Calculated properties

We ran r2SCAN on Nb2(PO4)3 (C2/c) and found that its width of the hyperbolic region is 0.14 eV and its average interband ε₂ between 800 and 2500 nm is 1.5. We ran r2SCAN on Ca2PtZn4Ga3 (P-4m2) and found that its width of the hyperbolic region is 0.00 eV and its average interband ε₂ between 800 and 2500 nm is 41. We ran r2SCAN on Sc3Ga2Al (Cmmm) and found that its width of the hyperbolic region is 0.00 eV and its average interband ε₂ between 800 and 2500 nm is 26. When SmNiZn (P-62m) is calculated with r2SCAN, the width of the hyperbolic region is 0.00 eV and the average interband ε₂ between 800 and 2500 nm is 45. We ran r2SCAN on Ca3NiC4 (C2/m) and found that its width of the hyperbolic region is 0.00 eV and its average interband ε₂ between 800 and 2500 nm is 10. When La3AgAu2 (P4/mmm) is calculated with r2SCAN, the width of the hyperbolic region is 0.00 eV and the average interband ε₂ between 800 and 2500 nm is 23. We ran r2SCAN on PdCuAl2 (P4/mmm) and found that its width of the hyperbolic region is 0.00 eV and its average interband ε₂ between 800 and 2500 nm is 21. We ran r2SCAN on Pd3Ga (Cmcm) and found that its width of the hyperbolic region is 0.00 eV and its average interband ε₂ between 800 and 2500 nm is 33. When YMg7Ag5 (Imm2) is calculated with r2SCAN, the width of the hyperbolic region is 0.00 eV and the average interband ε₂ between 800 and 2500 nm is 47. When Mg2CuIn3 (Cmcm) is calculated with r2SCAN, the width of the hyperbolic region is 0.00 eV and the average interband ε₂ between 800 and 2500 nm is 61. When IrCu6Zn10 (P-31m) is calculated with r2SCAN, the width of the hyperbolic region is 0.00 eV and the average interband ε₂ between 800 and 2500 nm is 57. When Ti4C2SbSe (P-6m2) is calculated with r2SCAN, the width of the hyperbolic region is 0.00 eV and the average interband ε₂ between 800 and 2500 nm is 35. We ran r2SCAN on Cu6GaGe (P-6m2) and found that its width of the hyperbolic region is 0.00 eV and its average interband ε₂ between 800 and 2500 nm is 27. When AgGa3Al (Pmma) is calculated with r2SCAN, the width of the hyperbolic region is 0.00 eV and the average interband ε₂ between 800 and 2500 nm is 86. We ran r2SCAN on NaLuCu2P2 (P-3m1) and found that its width of the hyperbolic region is 0.25 eV and its average interband ε₂ between 800 and 2500 nm is 1.0. When dinickel germanide (Ni2Ge) (P-1) is calculated with r2SCAN, the width of the hyperbolic region is 0.00 eV and the average interband ε₂ between 800 and 2500 nm is 41. When La2RuIn (Amm2) is calculated with r2SCAN, the width of the hyperbolic region is 0.00 eV and the average interband ε₂ between 800 and 2500 nm is 36. We ran r2SCAN on Ba2Pd2Al (Fdd2) and found that its width of the hyperbolic region is 0.00 eV and its average interband ε₂ between 800 and 2500 nm is 32. When Sc3Ag2Al4 (C2/m) is calculated with r2SCAN, the width of the hyperbolic region is 0.00 eV and the average interband ε₂ between 800 and 2500 nm is 39. When AgAuSn (R-3m) is calculated with r2SCAN, the width of the hyperbolic region is 0.00 eV and the average interband ε₂ between 800 and 2500 nm is 39. We ran r2SCAN on CuZn6Ga2 (Immm) and found that its width of the hyperbolic region is 0.00 eV and its average interband ε₂ between 800 and 2500 nm is 37. When SrCu6Al (Immm) is calculated with r2SCAN, the width of the hyperbolic region is 0.00 eV and the average interband ε₂ between 800 and 2500 nm is 32. When La2NiAu3Ge4 (P-4m2) is calculated with r2SCAN, the width of the hyperbolic region is 0.00 eV and the average interband ε₂ between 800 and 2500 nm is 29. We ran r2SCAN on Cu2AuIn4 (R-3m) and found that its width of the hyperbolic region is 0.00 eV and its average interband ε₂ between 800 and 2500 nm is 47. When Hf4PdGa3 (Pmm2) is calculated with r2SCAN, the width of the hyperbolic region is 0.00 eV and the average interband ε₂ between 800 and 2500 nm is 42. When Sr4LaY3Te8 (R-3m) is calculated with r²SCAN+rVV10, the width of the hyperbolic region is 0.00 eV and the average interband ε₂ between 800 and 2500 nm is 3.2. We ran r2SCAN on Cr2CoNi9 (P4/mmm) and found that its width of the hyperbolic region is 0.00 eV and its average interband ε₂ between 800 and 2500 nm is 63. We ran r2SCAN on BaPd2In2 (I4/mmm) and found that its width of the hyperbolic region is 0.00 eV and its average interband ε₂ between 800 and 2500 nm is 32. We ran r2SCAN on Sc2MgIr3 (Cmmm) and found that its width of the hyperbolic region is 0.00 eV and its average interband ε₂ between 800 and 2500 nm is 22. We ran r2SCAN on Sr2AlGe (Amm2) and found that its width of the hyperbolic region is 0.34 eV and its average interband ε₂ between 800 and 2500 nm is 8.7. When Au6Zn12Sn (R-3m) is calculated with r2SCAN, the width of the hyperbolic region is 0.00 eV and the average interband ε₂ between 800 and 2500 nm is 73. When Ca2PdZn16 (R3m) is calculated with r2SCAN, the width of the hyperbolic region is 0.00 eV and the average interband ε₂ between 800 and 2500 nm is 63.